{"formula": "Co3Ni8", "sg": "No. 12", "xc": "PET-OMat-S (machine-learned potential)", "remark": "without LO-TO splitting", "highest optical phonon frequency at Γ [cm^-1]": 275}
{"formula": "YTiIr2Al", "sg": "No. 119", "xc": "MACE-MPA-0 (machine-learned potential)", "remark": "without LO-TO splitting", "highest optical phonon frequency at Γ [cm^-1]": 326}
{"formula": "Sc2GeTe4", "sg": "No. 119", "xc": "PBEsol", "remark": "without LO-TO splitting", "highest optical phonon frequency at Γ [cm^-1]": 218}
{"formula": "B4P2AsSb", "sg": "No. 8", "xc": "PET-MAD-S 1.6 (machine-learned potential)", "remark": "without LO-TO splitting", "highest optical phonon frequency at Γ [cm^-1]": 776}
{"formula": "CsRhSe2", "sg": "No. 160", "xc": "PBEsol", "remark": "without LO-TO splitting", "highest optical phonon frequency at Γ [cm^-1]": 232}
{"formula": "ScZr5Zn4", "sg": "P4/mmm", "xc": "PBEsol", "remark": "without LO-TO splitting", "highest optical phonon frequency at Γ [cm^-1]": 204}
{"formula": "Ca2MgO3", "sg": "No. 164", "xc": "rigid-ion Morse (force field)", "remark": "without LO-TO splitting", "highest optical phonon frequency at Γ [cm^-1]": 626}
{"formula": "CoPdCuSn", "sg": "No. 156", "xc": "MACE-MPA-0 (machine-learned potential)", "remark": "without LO-TO splitting", "highest optical phonon frequency at Γ [cm^-1]": 234}
{"formula": "Ga2SeTe2", "sg": "No. 9", "xc": "PET-MAD-S 1.6 (machine-learned potential)", "remark": "without LO-TO splitting", "highest optical phonon frequency at Γ [cm^-1]": 267}
{"formula": "Sc2ZrCoCu2Al3", "sg": "No. 38", "xc": "PET-OMat-S (machine-learned potential)", "remark": "without LO-TO splitting", "highest optical phonon frequency at Γ [cm^-1]": 321}
{"formula": "La2PdGa10", "sg": "No. 139", "xc": "PET-OMat-S (machine-learned potential)", "remark": "without LO-TO splitting", "highest optical phonon frequency at Γ [cm^-1]": 234}
{"formula": "Fe2NiTe2", "sg": "No. 72", "xc": "rVV10", "remark": "without LO-TO splitting", "highest optical phonon frequency at Γ [cm^-1]": 362}
{"formula": "ScBi2SbTe6", "sg": "No. 6", "xc": "PET-OMAD-S+D3(BJ) (machine-learned potential)", "remark": "without LO-TO splitting", "highest optical phonon frequency at Γ [cm^-1]": 225}
{"formula": "BaSr3Sb2O", "sg": "No. 107", "xc": "PBEsol", "remark": "without LO-TO splitting", "highest optical phonon frequency at Γ [cm^-1]": 270}
{"formula": "Sr3In2As4", "sg": "C2/m", "xc": "PBEsol", "remark": "without LO-TO splitting", "highest optical phonon frequency at Γ [cm^-1]": 219}
{"formula": "RuCoCu2Al5", "sg": "No. 44", "xc": "PET-OMat-S (machine-learned potential)", "remark": "without LO-TO splitting", "highest optical phonon frequency at Γ [cm^-1]": 328}